[DFT (r2SCAN)] near-interface Ga dangling bond with three N back-bonds at SiO2 on both polar faces of Al0.25Ga0.75N, 0.6 Å into the Al0.25Ga0.75N from interface 1, the metal face, (0001), of Al0.25Ga0.75N against SiO2, total charge 0, reaction: among the atoms of Ga-H + NH3, a step that breaks Ga-H, Ga-O and N-H and forms Al-N, Al-H, Ga-O and H-H (remark: one path at one site in one model; the H2 is bound to the site; not checked against measurements): initial-state energy relative to the isolated neutral passivated site and gas-phase NH3 = -1.77 eV, product-state energy referenced to the isolated neutral passivated defect and gaseous NH3 = -0.62 eV